Bi3Sb3Se2STe6, free-standing 2D crystal, +4.5% in-plane uniaxial strain perpendicular to the shortest lattice vector, other dimensions fixed; PBE; E_strain: 9.269 meV per atom; 2D uniaxial stress σ (positive in tension): 1.973 N/m; directionally averaged hole effective mass (harmonic mean): 0.489 m₀
monoclinic Au3Ag3Sn2 (#6), +3% [001]/[010] shear strain; PET-OMat-S (machine-learned potential); E_strain: 0.211 meV per atom; τ_shear: 0.140 GPa
trigonal NbSiC2 (#156), biaxially strained by -1% in the (0001) plane; PBE; E_strain: 3.464 meV per atom; mean in-plane stress σ∥ (positive = tensile): -4.009 GPa
rock-salt PbSe, uniaxial [110] strain of -0.8%; GFN1-xTB (tight binding); E_strain: 0.329 meV per atom; longitudinal stress in uniaxial tension (+) or compression (−): -0.524 GPa
ordered In0.5Ga0.5Se, free-standing 2D crystal, uniaxial Δa/a0 = +3.2%, with a the shortest lattice vector; PET-MAD-S 1.6 (machine-learned potential); E_strain: 5.851 meV per atom; 2D uniaxial stress σ (positive in tension): 1.720 N/m
GeSiO4 (Cmmm), +1.5% shear strain between [001] and [010]; r2SCAN; E_strain: 1.032 meV per atom; τ_shear: 2.588 GPa
rhombohedral BiSbTe3 (#160), (0001) biaxial strain, ε∥ = -2.25%, ε⊥ = 0; CHGNet 0.3.0+D3(BJ) (machine-learned potential); E_strain: 8.866 meV per atom; mean in-plane stress σ∥ (positive = tensile): -2.127 GPa
orthorhombic HfO2 (#29), +2.4% strain along [100], no Poisson relaxation; PBEsol; E_strain: 7.136 meV per atom; longitudinal stress in uniaxial tension (+) or compression (−): 8.190 GPa